Computed values

* In-Ga-Zn oxide (amorphous, 2:3:1 metal atomic ratio), O atom (bonded to 1 In and 2 Ga; 3.22 Å from the defect) at an O vacancy with one H 2.1 Å away (charge -1; as H on metal; the missing O was bonded to 1 In and 2 Ga; the metals nearest to the vacant site are Ga at 1.6 Å, Ga at 1.6 Å, In at 2.3 Å, Ga at 3.5 Å and Ga at 3.8 Å): LAK on r2SCAN geometries (remark: such values missed their lab check; a learned potential made the glass; metals trap two of the electrons, and in HSE06 such forms are almost never as stable as charge +1) ¹⁷O quadrupole coupling C_Q (eQV_zz/h) 5.85 MHz
* Sr-substituted m-phase Hf0.75Zr0.25O2 (P21/c) with a Sr cation fraction of 6.25% and a compensating O-vacancy fraction of 3.12%, zero external stress, random alloy modelled by one Hf23Zr7Sr2O62 SQS: PBEsol (remark: not checked against measurements) ΔE vs. Pca2_1 -33.0 meV per formula unit